Computed values

In experiments on VO2 (P21/c), the work function is 4.81 eV. We ran PBE on the rutile vanadium dioxide(001) surface (7.1 Å thin film) and found that its WF is 4.83 eV. We ran PBE on the Zr<sub>2</sub>N(100) surface in P4<sub>2</sub>/mnm (8.1 Å thin film) and found that its WF is 2.50 eV. We ran PBEsol on the WGeSi(100) surface in I4mm (11.4 Å thin film) and found that its WF is 4.95 eV. We ran PBE on the TaSiAs(100) surface in P4/nmm (5.3 Å thin film) and found that its WF is 4.68 eV. When a F-on-O substitution in a sheet of tin monoxide (substituted fraction x = 1/18) is calculated with r²SCAN+D3(BJ), the WF is 2.72 eV. When a two-dimensional (2D) nanosheet of hafnium ditelluride is calculated with PBEsol, the WF is 4.77 eV. We ran LDA on a (11-20) surface slab of PdAu (about 8 Å thick, with copper in place of the outermost gold) and found that its WF is 5.13 eV. When a two-dimensional (2D) nanosheet of TlGaSSe in P3m1 (number of layers: 4) is calculated with LDA (remark: doubtful), the WF is 4.52 eV. When the NiCr<sub>2</sub>Te<sub>4</sub>(001) surface in C2/m (17.9 Å thin film) is calculated with PBE, the WF is 4.61 eV. When the (11-20) surface of CuCrS2 in R3m (5.2 Å film) is calculated with r2SCAN, the WF is 5.30 eV. We ran LDA on the (11-20) surface of CoAl in R-3m (5.4 Å film) and found that its WF is 4.35 eV. When the Fe<sub>2</sub>Ni<sub>3</sub>(001) surface in Immm (19.0 Å thin film) is calculated with LDA, the WF is 4.26 eV.